Computed values

- surface reaction HCN* → CH* + N* on the Si-terminated IrSi(011) surface (axes b < a < c): optB88-vdW//rev-vdW-DF2 (remark: the same calculation in rev-vdW-DF2 missed its lab check; a much lower path may exist) forward activation barrier from the adsorbed reactant 2.29 eV, ETS relative to the gas-phase reactant 1.14 eV
- dissociation of adsorbed RuHCl3 into RuCl3* and H* on Al-terminated RuAl(100): harmonic transition-state theory on RPBE//rev-vdW-DF2 (remark: a bond is so stretched that an adsorbate may be little more than its pieces) lg(k_rev/s⁻¹) at 300 °C, site-normalised, unit coverages 7.4
- ZrO2 (polar orthorhombic Pca2₁) doped with Yb on 12.5% of the cation sublattice and charge-balanced by vacancies on 3.12% of O sites, fully relaxed Zr28Yb4O62 supercell, one special quasi-random structure: DFT-LDA (remark: not checked against measurements) a lattice parameter 5.193 angstrom, cell parameter b 5.056 angstrom, lattice parameter c 5.074 angstrom
- aqueous Si-Ge scission with HF2⁻ as the etching species (SiHF2-GeH3 cluster for SiGe), with 3 extra explicit water molecules and 1 M etchant, via an associative route: ωB97M-V/SMD//B3LYP-D4 (remark: this method missed its lab check) E_elec(RC) rel. to isolated reactants -27.4 kJ mol⁻¹, electronic energy ΔE of the first TS (formation of the silicon-fluorine bond) with the isolated reactants as zero -33.3 kJ mol⁻¹, electronic energy of INT1 (adduct) relative to the isolated reactants -70.6 kJ mol⁻¹, electronic energy of the second transition state relative to the separated reactants (Si-F forms and H transfer) -41.7 kJ/mol, INT2 (adduct) electronic energy relative to infinitely separated reactants -57.8 kJ mol⁻¹, electronic energy of TS3 (Si-Ge bond cleavage) relative to the separated reactants -40.9 kJ mol⁻¹
- BeO (P63mc, No. 186), I1 stacking fault on (0001), normal strain of +3% across the plane (positive = tensile), σ⊥ held at the resulting value and its work included: HSE06 on r²SCAN geometries electron potential-energy step across the fault, towards the cation face -0.095 eV
- Si(100)-(2×1), with one H on each dimer atom, reaction Si-H* + HfCp(NMe2)3 → Si-NMe2* + HfH(C5H5)(NMe2)2 (ligand's swap with surface hydrogen), 1.18 nm² cell: RPBE//r²SCAN+rVV10 (remark: not checked against measurements; a lower path may exist) transition-state energy relative to the adsorbed state 1.91 eV, transition state energy with respect to the isolated reactants 2.44 eV, reverse activation energy from the adsorbed products 1.21 eV, overall activation energy, largest rise from any state to a later one, with desorption included 2.44 eV
- low-density a-InGaZnO4 (ρ = 4.75 g/cm³), O atom (neighbours Zn at 2.02 Å (which has 3 O), Zn at 2.08 Å (3 O), In at 2.16 Å (5 O), In at 2.16 Å (5 O); 2.65 Å from the defect) at an O vacancy holding two H (charge +1; as two H on metals; the missing O was bonded to 1 In and 3 Zn; nearest metals Zn at 1.8 Å, In at 2.0 Å, Zn at 2.1 Å, Zn at 3.0 Å and Zn at 3.1 Å): HSE06 on r²SCAN geometries (remark: a learned potential made the glass; the structure isn't a minimum in HSE06; this form is never the stable one in HSE06) s-orbital spin population in the atom's PAW sphere 0.001 electrons, atomic p spin population (PAW sphere) 0.028 electrons
- monoclinic (P21/c) HfO2 with Sc on 6.25% of the cation sites and W on 3.12% of the cation sites, stress-free, one quasi-random Hf29Sc2WO64 cell: DFT-LDA (remark: not checked against measurements) shortest pseudocubic lattice parameter 5.040 angstrom, second-longest pseudocubic lattice parameter 5.133 angstrom, length of the longest pseudocubic cell edge 5.207 angstrom
- amorphous multicomponent oxide with In, Ga and Zn cations in a mole ratio of 1:3:2, Zn atom (bonded to 4 O; 2.93 Å from the defect) at interstitial H (charge +1; as a hydroxyl; nearest metals Ga at 2.4 Å, Zn at 2.5 Å, Zn at 2.8 Å, Zn at 2.9 Å and Zn at 2.9 Å): HSE06 on r²SCAN geometries (remark: such values missed their lab check; a learned potential made the glass) ⁶⁷Zn quadrupole coupling constant (C_Q) -18.6 MHz
- ML BN/ML In2Te3 vdW heterostructure (In2Te3 in the polar α-In2Se3 phase), √3×√3 on 1×1 cells, rotated by 30°, the polar layer strained to fit, the polar layer's dipole away from BN, which lies on its sixfold side: HSE06 on r²SCAN+rVV10 geometries (remark: not checked against measurements) valence band maximum relative to the vacuum above (at 0.29 of the way from Γ to M in the supercell's folded zone) -5.782 eV, share of the VBM partial charge density in layer 1 from the bottom 99 %, share of the VBM partial charge density in layer 2 from the bottom 1 %, conduction-band minimum (CBM) at Γ in the folded zone, measured from the upper vacuum level -4.478 eV, layer 1 character of the conduction-band minimum (bottom layer = 1) 100 %, layer 2 character of the conduction-band minimum (bottom layer = 1) 0.00 %
- CCHCHCHCCHC* → CCHCCHCHCC* + H* on Ru(10-11): rev-vdW-DF2 (remark: this method missed its lab check) forward activation barrier from the adsorbed reactant 0.89 eV
- lanthanum- and cerium-doped Pca2_1 HfO2 with the two dopants on 6.25% and 3.12% of the cation sites respectively and 1.56% of the O sites vacant for charge compensation, at zero stress, single quasirandom Hf29La2CeO63 supercell without domain walls, tensor axes: 1 long axis, 3 along P (P = 0 in fluorite): DFT (PBEsol) (remark: not checked against measurements) second-order elastic constant C11 347 GPa, second-order elastic constant C22 360 GPa, second-order elastic constant C33 365 GPa, second-order elastic constant C23 127 GPa, second-order elastic constant C13 115 GPa, second-order elastic constant C12 138 GPa
- third transition state in the aqueous cleavage of the Ga-O bond of Ga(OH)2(H2O)-OSi(OH)3 (a cluster model of a silicate of Ga) by HF2⁻, 3 further explicit waters, etchant at 1 mol/L, a path on which the metal first binds the new group; at this point: H transfer: ωB97M-V/SMD//B3LYP-D4 Wiberg index of the scissile Ga–O bond to the leaving group 0.37, intrinsic atomic orbital partial charge on the central gallium atom 1.36 e, partial charge on the leaving oxygen from intrinsic atomic orbital analysis -0.95 e
- a-GaZnO (Ga:Zn = 1:1), Zn atom (bonded to 4 O; 3.23 Å from the defect) at an O vacancy holding one H (charge -1; as H on metal; the missing O was bonded to 2 Ga and 2 Zn; nearest metals Ga at 1.3 Å, Zn at 1.8 Å, Zn at 2.1 Å, Zn at 3.2 Å and Zn at 3.4 Å): r2SCAN meta-GGA (remark: not checked against measurements; a learned potential made the glass; metals trap two of the electrons, and in HSE06 such forms are almost never as stable as charge +1; without the cell's charged background, about 0.2 eV higher per unit of positive charge; with the core hole its sign may differ) initial-state zinc 1s core-electron binding energy minus its mean value in the film without defects 0.15 eV, Zn 1s BE shift (initial state only, same atom, defective minus pristine) 0.17 eV
- tetragonal (P42/nmc) ZrO2 doped with 37.5 at.% Ce (cation basis), fully relaxed Zr20Ce12O64 supercell, one special quasi-random structure: r²SCAN+rVV10 crystal density 6.532 g/cm³, effective frequency of the polar phonons 214 1/cm
- α-cristobalite SiO2(101) surface with 4.9 single silanol groups/nm², reaction O-SiHCl2* + H → O-SiHCl* + HCl (ligand's removal by a hydrogen atom; following O-H* + SiHCl3 → O-SiHCl2* + HCl; the grafted Si is bonded to one O of the surface), periodic cell with a 1.63 nm² cross section: r²SCAN+rVV10 (remark: not checked against measurements; no other adsorption site was searched) reactant Ead (negative for exothermic adsorption) -0.07 eV
- amorphous Ta2O5 surface bearing 4.7 OH groups per nm², reaction C4H12NOSi* + H2 → C4H13NOSi + H* at a full inhibitor layer of bis(dimethylamino)dimethylsilane (bound by SiMe2(NMe2)2 + H* → SiC4H12N* + C2H7N; 3.1 per nm²), lateral cell area: 1.27 nm²: optB88-vdW//r²SCAN+rVV10 (remark: r2SCAN+rVV10 missed its lab check on layers' densities and losses; one patch of a glass that a learned potential made; the slab has a lower form) energy change of reaction from isolated reactants to adsorbed products 1.32 eV, E(separated products) − E(separated reactants) 2.48 eV, energy of desorption of the volatile product 1.16 eV
- aqueous cleavage of the In-O bond of In(OH)2(H2O)-OSn(OH)3 (a cluster model of an oxide of In, Ga, Zn or Sn, such as IGZO or ITO) by H3PO4, explicit solvation by 3 further H2O, 1 mol dm⁻³ etchant, mechanism in which the metal first coordinates the new ligand: ωB97M-V/C-PCM//B3LYP-D4 (remark: this method missed its lab check; the change with temperature is unreliable; the metal has fewer neighbors than in many solids, so may react far more easily than its film; the metal may hold too few waters; ωB97M-V's barriers on metals are below measured ones; forms with a further bridge, which can be much lower, were left out) common logarithm of the transition-state theory (TST) rate per bond per second in 1 molar etchant at 80 °C 6.9, common logarithm of the transition-state theory (TST) rate per bond per second in 1 molar etchant at 160 °C 8.0
- surface reaction H2_ads → 2 H_ads at the Al/Ir-terminated (110) surface of IrAl: rev-vdW-DF2 (remark: not checked against measurements) reaction energy at infinite separation of the adsorbed species -1.20 eV
- TiN(111) surface with a full O monolayer at bulk-continuation N sites, one in three O present as O-H, MoO2Cl2 adsorbed, lateral cell area: 0.93 nm²: transition-state theory on rev-vdW-DF2//r²SCAN+rVV10 (remark: not checked against measurements; crowded by its periodic images; the adsorbed molecule is an ion) Arrhenius desorption activation energy of the intact molecule at 250 °C 0.98 eV, log10 of the rate coefficient for molecular desorption in s⁻¹ at 150 °C 5.8, log10 of the rate coefficient for molecular desorption in s⁻¹ at 250 °C 8.1, log10 of the rate coefficient for molecular desorption in s⁻¹ at 350 °C 9.6, log10 of the rate coefficient for molecular desorption in s⁻¹ at 450 °C 10.6
- freestanding (0001)-oriented film of wurtzite GaN (P63mc, 10 cation layers thick), adsorbate-free: r²SCAN+rVV10 (remark: not checked against measurements; the relaxation didn't fully converge) interlayer spacing between cation layers 7 and 8 (numbered from the positively polarized surface) 2.584 angstrom, interlayer spacing between cation layers 8 and 9 (numbered from the positively polarized surface) 2.590 angstrom, interlayer spacing between cation layers 9 and 10 (numbered from the positively polarized surface) 2.608 angstrom
- fifth transition state in the aqueous cleavage of the Si-N bond of SiF3-N(SiH3)2 (a cluster model of silicon nitride) by water (helped by ethylenediamine), 3 further explicit waters, etchant at 1 mol/L, associative path; at this point: Si-N breaks: B3LYP-D4/C-PCM internuclear distance of the scissile Si–N bond to the leaving group 2.553 angstrom, magnitude of the imaginary vibrational frequency 86 1/cm
- clean c-TaN(100) with a distorted structure, C atom (bonded to 3 H and C) of intact adsorbed acetic acid, 0.65 nm⁻² coverage: r²SCAN on r²SCAN+rVV10 geometries (remark: the thin slab distorts; the surface is metastable, as it has a lower form; at best metastable, as a reacted form is lower) ground-state QTAIM charge of C -0.02 e, Bader charge on core-ionised C, counting the hole's positive charge -1.12 e, adsorbate Bader electron gain in the core-hole state (overstates charge transfer) 0.55
- CoAl (Pm-3m), O trapped at a vacancy of Al: r²SCAN+rVV10 on rescaled r²SCAN geometries (remark: not checked against measurements; run without spin, though r2SCAN would give the crystal moments; run without spin, though it lies lower with spin) base-10 logarithm of the number of vacancies per host atom needed to bind half of the oxygen atoms at 100 °C -27.4, base-10 logarithm of the number of vacancies per host atom needed to bind half of the oxygen atoms at 400 °C -15.5, base-10 logarithm of the number of vacancies per host atom needed to bind half of the oxygen atoms at 800 °C -10.1